Simulation summary

compound & case & theory & remark & Δm*$_{opt}$/m*$_{opt}$ due to SOC (undoped host, rigid bands, same p) [%] \\
\hline
InAlP$_{2}$ (space group P-4m2) in which Zn replaces 3.12% of the Al atoms (3.4×10²⁰ cm⁻³) & ordered alloy, periodically repeated neutral dopants, lattice constants fixed at the undoped r2SCAN values & r²SCAN & the same calculation in HSE06 missed its lab check & 3 \\